When monolayer-H-terminated 4H-SiC(000-1), one H per surface C atom, after adsorbing 4.1 HCl per nm² (0.98 nm^2 surface supercell) is calculated with rev-vdW-DF2//r²SCAN+rVV10 (remark: a rebuilt layer, which a real surface needn't reach; on the hexagonally stacked one of this polytype's two terraces; r2SCAN+rVV10 missed its lab check on level shifts), the shift of the vacuum level from the unmodified surface (against the potential deep in the slab) is 1.30 eV.